Simulation summary

Task: estimate the DFT-PBE result for chalcopyrite CuInS2 (-3% biaxial strain in the (100) plane, other dimensions held).
Answer: mean NN distance 2.327 Å, shortest In–neighbor distance in the first coordination shell 2.475 Å and first-shell In bond distance (max.) 2.478 Å

Task: estimate the DFT-r2SCAN result for Ag2Pb (Fm-3m) (on the lattice of Mg2Pb).
Answer: mean NN distance 2.953 Å and ⟨d⟩ from the Ag site to its 4 NNs 2.953 Å

Task: estimate the DFT-PBEsol result for the yttrium indium gallium oxide YInGa2O6 (P-3m1, No. 164) (on the lattice of ScInGa2O6).
Answer: mean NN distance 1.968 Å and ⟨d⟩ from the Y site to its 6 NNs 2.196 Å

Q: What does DFT-PBE give for a sheet of NbWS4 (+1.5% biaxial strain in its plane)?
A: The mean NN distance is 2.441 Å, the separation of the outermost nuclei along the surface normal is 3.103 Å, the shortest Nb–neighbor distance in the first coordination shell is 2.472 Å and the first-shell Nb bond distance (max.) is 2.504 Å.